r2SCAN gives fcc thallium an average QTAIM charge of Tl of 0.00 e.
r2SCAN+rVV10 gives orthorhombic KBaI$_{2}$Br in Cmcm an electron effective mass m* of 0.72 m0.
r2SCAN predicts that rhombohedral La$_{3}$Ni$_{2}$Zn$_{7}$ in R-3m has a Zn 3d electron count per atom (filled states) of 9.9 and a DOS-weighted average of E − E$_{F}$ over occupied Zn 3d states of -7.36 eV.
r2SCAN gives BaSr2PbO5 in Immm a shortest Pb–O distance of 2.09 Å, a shortest Sr–O distance of 2.42 Å and a shortest Ba–O distance of 3.06 Å.
r2SCAN with spin–orbit coupling predicts that orthorhombic Cs$_{5}$NbS$_{4}$Br$_{2}$ in Amm2 has a r2SCAN band gap with spin-orbit coupling of 2.99 eV.
r2SCAN predicts that CaCrFeC2 in I-4m2 has an E$_{form}$ of -0.01 eV per atom.
r2SCAN predicts that tetragonal Sr$_{2}$MgAu$_{4}$Ge$_{3}$ in P-4m2 has a B$_{0}$ of 75 GPa.
r2SCAN predicts that CaAu6Ge2 in P4/mmm has an Au 5d electron count per atom (filled states) of 9.7, a DOS-weighted average of E − E$_{F}$ over occupied Au 5d states of -4.63 eV, a Ge 4s electron count per atom (filled states) of 1.5, a DOS-weighted average of E − E$_{F}$ over occupied Ge 4s states of -9.47 eV, a Ge 4p electron count per atom (filled states) of 3.3 and a DOS-weighted average of E − E$_{F}$ over occupied Ge 4p states of -3.99 eV.